Computed values

According to PBE, the barium ruthenium tin oxide Ba2RuSnO6 [Fm-3m] has a volumetric mass density of 6.952 g/cc, a mean nearest-neighbour distance of 2.218 angstrom, a lattice constant a of 8.263 angstrom and an average distance from Ba to its 8 nearest neighbors of 2.921 angstrom.
At the LDA level, Sc_{Hf} (site 3 of 3) in Hf5Co4Ni intermetallic [P4/mmm] (dopant: Sc, 20%) (remark: doubtful) shows an electronic density of states near the Fermi level (within about 0.4 eV) of 0.919 states/eV per atom, a total spin moment ms of the cell of 0.000 Bohr magnetons and a largest on-site spin moment of 0.000 Bohr magnetons.
At the MACE-MPA-0 (machine-learned potential) level, Si substituting for Ga in Cu2GaAlO4 [P-3m1] (1 in 4) shows a ΔE_sub of -1.45 eV.
At the r2SCAN level, Zr_{Ti} (3-fold site) in Ti3C2Ge MAX phase (dopant: Zr, 16.7%) shows an electronic density of states near the Fermi level (within about 0.4 eV) of 0.298 states/eV per atom.
At the r²SCAN+D3(BJ) level, Na_{K} in rubidium potassium hydride RbKH2 [R-3m] (1 out of 7) (remark: doubtful: it includes the strain energy of another functional's geometry) shows a ΔE_sub of 0.35 eV.
According to r²SCAN+rVV10, neutral V_{Zn} in zinc iron hafnium oxide ZnFe2HfO6 [R3] (40-atom simulation cell) has a total spin moment ms of the cell of 2 Bohr magnetons and a largest on-site spin moment of 3.821 Bohr magnetons.
At the PBE level, the (001) surface of ZrNb intermetallic [P21/m] (slab thickness = 22.6 Å) shows a work function of 3.39 eV.
Experimentally, In (I4/mmm) has a mean surface energy of 0.63 J/m² (generally measured just below melting point). According to PET-OMat-S (machine-learned potential), the (001) bcc In surface (slab thickness = 5.7 Å) has a specific surface energy of 0.41 J/m².